Computed values

Q: What does PBE give for a (11-20)-oriented surface of ordered ZnS0.5Te0.5 (P3m1, #156) (film 4.0 angstroms in thickness)?
A: The ionization energy is 5.80 eV.

Task: estimate the SevenNet-0+D3(BJ) (machine-learned potential) result for orthorhombic CsPbBr3 (Pnma).
Answer: ΔHf -1.56 eV per atom

Q: What does r2SCAN give for HfVZn6 (P4/mmm, #123)?
A: The volume per atom is 14.7 A^3/atom.

Task: estimate the PBE result for the (11-20) surface of CoPd (P-6m2) (6.6 Å film) (remark: doubtful: it includes the strain energy of another functional's geometry).
Answer: γ_surf 1.91 J/m2